Computed values

Compound & Space group & Case & Functional & Result \\
\hline
ordered Sn0.5Ge0.5O2 & I-4m2 & - & r2SCAN & cell length a 3.863 angstrom; length of lattice vector c 9.688 angstrom \\
LiAuCu & Imma & Al substituting for Li, 12.5% Al & PBE & cell length a 4.909 angstrom; b lattice parameter 5.547 angstrom; length of lattice vector c 7.192 angstrom; doped-site bond distance d_avg, averaged over the 16 nearest neighbours 3.068 angstrom; relative change in volume per atom -0.443 % \\